First-principles data

r2SCAN+rVV10 gives thallium mononitrate (No. 62) an energy of formation of -0.62 eV per atom. Experimentally, TlNO3 (orthorhombic, Pnma) has a formation enthalpy of -242 kJ/mol (298 K). vdW-DF-cx predicts that AsTeCl (P63mc) has an energy of formation of -0.40 eV per atom. r2SCAN+rVV10 gives Ag₂TcCl₆ (silver technetium chloride) (No. 148) an energy of formation of -0.91 eV per atom. r2SCAN meta-GGA predicts that SrB2O4 (Pbcn) has an energy of formation of -2.92 eV per atom.